| Compound | Symmetry | Theory | Volume [Å³/atom] |
|---|---|---|---|
| trigonal ordered Ge0.4Si0.6C | P3m1 | GFN1-xTB (tight binding) | 11.7 |